Calculated properties

Within r2SCAN, ScCuOTe (P4/nmm, tetragonal) is found to have a mean on site force constant (Cu) of 52 N/m, a mean on site force constant (Sc) of 155 N/m, a mean on site force constant (O) of 172 N/m and a mean on site force constant (Te) of 98 N/m.

Within r2SCAN, NbSrO3 (Pnma, orthorhombic) (at T = 600 K) (remark: metallic, and in good metals electrons carry most of the heat; by r2SCAN, their part is 67 W/(m K) at 300 K; the lattice part leaves out scattering by electrons, so may be too high) is found to have a lattice thermal conductivity within one 100 nm grain (a) of 2.4 W/(m K), a lattice thermal conductivity within one 100 nm grain (b) of 2.4 W/(m K) and a lattice thermal conductivity within one 100 nm grain (c) of 2.4 W/(m K).

Negative charge carriers (e⁻) in Zn4P6N12Se (I-43m, cubic) was studied in r²SCAN + spin-orbit coupling, where its Seebeck coefficient at 900 K (doping 1e+18 per cm³) equals -632 μV/K, its Seebeck coefficient at 900 K (doping 1e+19 per cm³) equals -435 μV/K, its Seebeck coefficient at 900 K (doping 1e+20 per cm³) equals -249 μV/K and its Seebeck coefficient at 900 K (doping 1e+21 per cm³) equals -124 μV/K.

Within r²SCAN+rVV10, SnHgRb2Te4 (I-42m, tetragonal) is found to have a vibrational free energy (50 K) of 14 meV/atom, a vibrational free energy (100 K) of 4 meV/atom, a vibrational free energy (200 K) of -31 meV/atom, a vibrational free energy (298 K) of -78 meV/atom, a vibrational free energy (600 K) of -267 meV/atom and a vibrational free energy (1000 K) of -578 meV/atom.

alpha-FeP4 (P21/c) was studied in r2SCAN, where its vibrational free energy (50 K) equals 63 meV/atom, its vibrational free energy (100 K) equals 63 meV/atom, its vibrational free energy (200 K) equals 56 meV/atom, its vibrational free energy (298 K) equals 43 meV/atom, its vibrational free energy (600 K) equals -37 meV/atom and its vibrational free energy (1000 K) equals -198 meV/atom.

Within r2SCAN, monoclinic La2SiO5 is found to have a nearest neighbours (Si–O) of 1.63 Å and a nearest neighbours (La–O) of 2.28 Å.

delta-Ni2Al3 (P-3m1) (at 600 K) was studied in r2SCAN, where its cubic forces at classical thermal displacements percent of harmonic equals 22, its four phonon percent of heat carrying phonons scattering equals 7 and its tunnelling percent of conductivity equals 3.

Within r²SCAN+rVV10, GeSb4Se7 (P-3m1) is found to have a nearest neighbours (Sb–Se) of 2.79 Å and a nearest neighbours (Ge–Se) of 2.81 Å.